Computed values

zinc-blende GaAs, P$_{i}$ center, in the q = +1 charge state; PBEsol (remark: from a small supercell, whose images affect the defect strongly); on-site force constant of P (softest direction): 6.6 eV/Å²; on-site force constant of P (intermediate direction): 12.1 eV/Å²; on-site force constant of P (stiffest direction): 12.2 eV/Å²
CH$_3$CC_ads on nickel (111); rev-vdW-DF2 (remark: this method missed its lab check); formation energy (against CH4(g) and H2(g)): 2.93 eV
loss of one F atom from adsorbed SiHF$_3$ to the Ni/Si-terminated NiSi(111) surface, leaving SiHF$_2$* and F*; rev-vdW-DF2 (remark: not checked against measurements); reaction energy (each species adsorbed separately): -0.89 eV
SiH4 adsorbed on chlorinated monoclinic HfO2(-111), with 2.3 terminal Cl and 6.9 bridging Cl per nm², coverage 0.76 per nm², intact; r²SCAN+rVV10 (remark: not checked against measurements); adsorption energy (negative if bound): -0.18 eV
amorphous InGaZnO$_4$ with a low mass density of 5.53 g cm⁻³, O atom (bonded to 1 In and 2 Ga at 1.85 to 2.26 Å), undefected host, quenched structure no. 6; r²SCAN with semicore states (remark: such values missed their lab check; a learned potential made the glass); quadrupole coupling C_Q of ¹⁷O: 5.65 MHz
freestanding (011)-oriented ZrO$_2$ thin film 8 cation layers thick, cut from the ferroelectric orthorhombic Pca2_1 phase, unpassivated film, in-plane lattice biaxially strained by +3%, c is the polar axis, surface names follow its pre-relaxation polarization; r²SCAN+rVV10 (remark: not checked against measurements); energy of the equally strained crystal that it was cut from relative to the bulk monoclinic (P21/c) phase without strain: 96.5 meV per cation
amorphous 1:1:2 indium-gallium-zinc oxide, O atom (of a hydroxyl; neighbours Zn at 1.93 Å (which has 4 O), Ga at 1.99 Å (5 O); H at 0.991 Å; 0.99 Å from the defect) at interstitial H (charge -1; as a hydroxyl; nearest metals Zn at 2.3 Å, Zn at 2.3 Å, Ga at 2.5 Å, Ga at 2.8 Å and In at 3.0 Å); LAK ΔSCF on r²SCAN geometries (remark: a learned potential made the glass; metals trap two of the electrons, and in HSE06 such forms are almost never as stable as charge +1; without the cell's charged background, about 0.2 eV higher per unit of positive charge); core-level O 1s binding-energy shift (relative to its element's mean in the defect-free film): 0.55 eV
bare Mo(110) surface, C atom (bonded to H, 2 C and Ru; one of 4 alike) of intact adsorbed (benzene)(1,3-cyclohexadiene)ruthenium, surface concentration Γ = 0.89 nm⁻²; r²SCAN+rVV10 (remark: partly dissociated, with a bond stretched by over 18%); bond length C-H: 1.09 Å; shortest bond length C-C: 1.42 Å; longest bond length C-C: 1.52 Å; bond length C-Ru: 2.19 Å; height above the adsorbate-free surface's top heavy atom: 3.6 Å